DFT results

hybrid DFT (HSE06) predicts that CdZnTe2 (space group P3m1) has a calculated smallest direct gap of 1.637 eV.

DFT (PBEsol) gives CdAg₂GeCl₆ (space group No. 146) a formation energy of -0.75 eV/atom.

DFT (LDA) predicts that WMoO₄Cl₄ (space group No. 6) has a formation energy of -1.83 eV/atom.

rMGGAC gives BaSrIrNiO6 (space group F-43m) (remark: doubtful) a hole mass (harmonic mean over directions) of 2.024 m_e.

SCAN+rVV10 gives the zirconium ruthenium selenide ZrRuSe (space group No. 216) a formation energy of -0.76 eV/atom.

hybrid DFT (HSE06) predicts that Y₂CN₂O₂ (space group No. 164) has a calculated band gap of 5.22 eV.

DFT (r2SCAN) predicts that the lithium iridium telluride LiIrTe₂ (space group No. 164) (applied [112̄0]–[11̄00] shear of +2.25%) has an energy relative to the unstrained cell of 1.863 meV/atom and a shear stress of 1.204 GPa.

DFT (LDA) predicts that intermetallic Ti₂Pd₃ (space group No. 12) has a calculated band gap of 0.00 eV.

DFT (r2SCAN) gives CsCl-type RbI (space group Pm-3m) an energy relative to the rocksalt structure of 27.53 meV/atom.

DFT (r2SCAN) gives L10 IrV (space group No. 123) (applied [110]–[001] shear of +1.8%) (remark: without LO-TO splitting) a highest zone-center phonon frequency of 246 cm-1.

hybrid DFT (HSE06) gives TlSrO₆I (space group No. 149) a calculated smallest direct gap of 3.307 eV.

DFT (PBEsol) gives intermetallic ZnScZr₂ (space group No. 99) (in the MgScZr₂ lattice) a calculated band gap of 0.00 eV.

DFT (PBEsol) gives AuRbSeO₂ (space group No. 15) a volume of 22.2 Å³/atom.

DFT (PBEsol) gives ordered CaS₀.₂₅Se₀.₇₅ (space group No. 65) ((001) plane strained biaxially by -3.6%) a calculated band gap of 1.60 eV.

DFT (PBEsol) predicts that SnCu₄SiS₆ (space group No. 8) ((001) plane strained biaxially by -2.4%) (remark: without LO-TO splitting) has a highest zone-center phonon frequency of 532 cm-1.

DFT (r2SCAN) predicts that the iridium palladium nickel germanide IrPdNi₂Ge₂ (space group No. 99) has a formation energy of -0.31 eV/atom.

AM05 predicts that NaICl (space group No. 1) (remark: doubtful) has a mean electron effective mass of 0.77 m_e.

WC predicts that the cesium bismuth sulfide CsBiS₂ (space group No. 166) has a hole mass (harmonic mean over directions) of 0.804 m_e.

HSEsol+SOC predicts that Cu₂MgSiSe₃Te (space group No. 8) has a volume of 22.9 Å³/atom.

TASK gives Ag₂GeO₃ (space group No. 9) (remark: doubtful) a hole mass (harmonic mean over directions) of 3.303 m_e.

MACE-MPA-0 (machine-learned potential) predicts that the silver iron sulfide AgFeS₂ (space group No. 82) has a lowest optical phonon at the zone centre (negative if imaginary) of 40.86 cm⁻¹.

optB88-vdW predicts that PdAl (space group P213) (+2% biaxial strain in the (001) plane, other dimensions held) has a density of states within about 0.2 eV of the Fermi level of 0.284 states/eV per atom, an energy relative to the unstrained cell of 11.50 meV/atom and a mean in-plane stress, positive in tension of 5.860 GPa.

DFT (PBEsol) predicts that Pb3ZnSe2Te2 (space group R3m) has a density of 8.091 g/cm³, a mean distance to the nearest neighbour of 2.954 Å, a lattice constant a of 4.291 Å, a lattice constant c of 42.47 Å and a mean distance from the Zn site to its 6 nearest neighbours of 2.850 Å.

DFT (r2SCAN) predicts that Y₃As₂Bi (space group No. 164) has a lattice constant a of 4.207 Å, a lattice constant c of 10.49 Å, a density of 6.461 g/cm³, a mean distance to the nearest neighbour of 2.957 Å, a shortest distance from Bi to its first shell of neighbours of 3.123 Å and a longest distance from Bi to its first shell of neighbours of 3.123 Å.